With DFT-PBE, we obtain for hexagonal La₂O₂S (space group P3̄m1, #164) (+2.25% shear strain between [11-20] and [1-100]) a static permittivity of 17.5. With DFT-r2SCAN, we obtain for SnSi₃O₈ (space group C2/m, #12) a static permittivity of 13.4. With DFT-PBE, we obtain for SnSiO₄ (space group Cmmm, #65) (+0.5% uniaxial strain along [100]) a static permittivity of 13.8. Experiment gives unstrained CaO (NaCl type, Fm-3m) a static permittivity of 11.8. With DFT-PBE, we obtain for lime (CaO) (+1% biaxial strain in the (001) plane) a static permittivity of 17.4. Calculations on TiPdSn (space group F4̄3m, #216) (on the lattice of HfPdSn) with DFT-PBEsol (remark: doubtful) yield a static permittivity of 31.8. With DFT-PBEsol, we obtain for BiOBr (space group Pnma) (+1.5% biaxial strain in the (001) plane) a static permittivity of 27.0. Calculations on Al₃P₂As (space group P3m1, #156) (-2.4% uniaxial strain along [0001]) with DFT-PBE yield a static permittivity of 10.7. Calculations on AgAsO₂ (space group C2, #5) with DFT-PBEsol yield a static permittivity of 9.1.